Calculated properties

AlGaY<sub>2</sub>S<sub>6</sub> [R3m] was studied in HSE06+D3, where its calculated band gap equals 2.10 eV. Within r2SCAN, BaSr16Zn7W8O48 [P-1] is found to have a density of 6.79 g/cm³, an energy above competing phases of 38 meV/atom and a cohesive energy of 5.71 eV/atom.